Computed values

r²SCAN predicts that Sc5As2Se2 (space group Cmce) (remark: metallic, and in good metals electrons carry most of the heat) has a ratio of bulk to shear moduli (K/G) of 1.89, a longitudinal sound velocity of 5.25 km/s, a transverse sound velocity of 2.92 km/s, an average elastic wave velocity v_m of 3.26 km/s, a characteristic Debye temperature Θ of 359 K and a lower limit of lattice thermal conductivity of 0.85 W m⁻¹ K⁻¹. r2SCAN+rVV10 predicts that VSe4 (space group C2/c) has a ratio of bulk to shear moduli (K/G) of 2.06, a longitudinal sound velocity of 2.68 km/s, a transverse sound velocity of 1.45 km/s, an average elastic wave velocity v_m of 1.62 km/s, a characteristic Debye temperature Θ of 166 K and a lower limit of lattice thermal conductivity of 0.37 W m⁻¹ K⁻¹.